r²SCAN predicts that Hf3Pd12Bi (No. 123) has an unscreened plasma energy of the conduction electrons of 2.41 eV, an unscreened plasma energy (minimum over polarisation directions) of 1.00 eV, a solar absorptance at zero transmittance of 44 %, a visible transmittance T_vis at a film thickness of 10 nm of 12 %, a width of the energy range where the principal components of Re ε differ in sign of 0.01 eV and a mean imaginary part of the interband dielectric function from 800 to 2500 nm of 25.

r²SCAN predicts that Y2IrCu (No. 123) has an unscreened plasma energy of the conduction electrons of 5.31 eV, an unscreened plasma energy (minimum over polarisation directions) of 5.15 eV, a lowest plasmon energy of 10.81 eV, a plasmonic quality factor −ε1/ε2 at 633 nm of 0.15, a solar absorptance at zero transmittance of 41 % and a visible transmittance T_vis at a film thickness of 10 nm of 39 %.